DFT results

crystal  system  functional  remark  slab LUMO energy relative to vacuum after the reaction step (any gaseous product removed) [eV]
amorphous SiO$_2$ surface with 4.1 OH groups per square nanometer  reaction O-H* + SiH2I2 → O-SiHI2* + H2 (first ligand exchange), periodic cell with a 1.45 nm² cross section  HSE06-D3(BJ)//r2SCAN+rVV10  one patch of a glass that a learned potential made  -1.98